Ag3ClF2 (Pmmn, No. 59) by r²SCAN shifted to the HSE06 gap -> refractive index at long wavelengths 2.01, electronic permittivity 4.06, refractive index at 589 nm 2.09, birefringence at long wavelengths 0.029, birefringence at 589 nm 0.026, onset of direct absorption at 1 per μm 3.36 eV